With LDA, we obtain for YTaO4 (P-4m2) a hole eff. mass (directional harmonic avg.) of 1.292 m0.
Calculations on Ga4NP3 (P-4m2) with rev-vdW-DF2 yield a hole eff. mass (directional harmonic avg.) of 0.144 m0.
With PBE, we obtain for Tl6TaNbO8 (Amm2) a hole eff. mass (directional harmonic avg.) of 0.605 m0.
Calculations on Na2Hf3Cl8 (R3m) with GLLB-SC yield a hole eff. mass (directional harmonic avg.) of 2.190 m0.
With vdW-DF2, we obtain for BiIn2GaO6 (R3) a hole eff. mass (directional harmonic avg.) of 2.844 m0.
Calculations on a sheet of GeBi2Te4 (-1.6% uniaxial strain in its plane, at right angles to a shortest lattice vector) with PW91 yield a hole eff. mass (directional harmonic avg.) of 0.721 m0.
Calculations on Hf2SnO6 (P-3m1) with PBEsol yield a hole eff. mass (directional harmonic avg.) of 0.978 m0.
With r2SCAN, we obtain for Al3PAsSb (P3m1) (at 8 GPa) a hole eff. mass (directional harmonic avg.) of 0.271 m0.